DFT results

| formula | space group | theory | E_form [eV/atom] |
|---|---|---|---|
| AgHgBr3 | Cm, monoclinic | r2SCAN+rVV10 | -0.5 |